Calculated properties

CH3CHCH on a ScSi(010) surface terminated by both Sc and Si atoms (indexed with c < a < b); rev-vdW-DF2 (remark: the program warned about an electronic state); minimum bond length from adsorbed-species carbon to surface scandium 2.33 Å; r_max(C–H), adsorbate-internal bonds 1.12 Å; longest C–C bond in the adsorbed species 1.50 Å